At the PBEsol level, Cr₆N in P3̄1m, No. 162 shows a density of states N(E) averaged over approximately EF ± 0.2 eV of 1.131 states/eV per atom.